Crystal, Functional, V-C distance (centre to ligand) [Å], Intrinsic atomic orbital charge on the central V [e], Bader charge on the central V [e]
gaseous VPh4, PBE0-D3(BJ), 2.004, 1.23, 1.74